Cd$_{2}$SeTe [Pmmn, #59] by HSE06 -> average volume per atom 25.8 Å^3/atom